First-principles data

crystal; space group; case; method; remark; result
VCrIr6; P4/mmm; -; r²SCAN; -; average volume per atom 13.8 Å³ per atom
Mg2Sc2Li; I4/mmm; +3% biaxial strain in the (100) plane; MVS; doubtful: the average over energy may be far from the value at the Fermi level itself, and can even change the other way; DOS within ~0.2 eV of E_F 0.770 states/eV per atom
La3Ni4Ga2; C2/m; +0.8% biaxial strain in the (100) plane; r²SCAN; -; "longest center-to-vertex distance in the Ni coordination polyhedron 3.229 Å; out-of-plane strain normal to (100) -1.121 %"
Fe3SnTe2; P63/mmc; -; r²SCAN+rVV10; without LO-TO splitting; maximum zone-center phonon frequency (no LO-TO splitting) 280 cm-1
PdSi2; Fm-3m; -; PET-MAD-S 1.6 (machine-learned potential); -; K_0 130 GPa
ZrSn2S4Se2; Cm; +0.8% uniaxial strain along [010]; LDA; doubtful; direction-averaged hole mass m_h (harmonic mean) 0.437 m₀
SrAl2SnO6; R32; -; PBEsol; -; average volume per atom 10.5 Å³ per atom
Ge2Te5; C2/m; -; SCAN; -; theoretical band gap 0.36 eV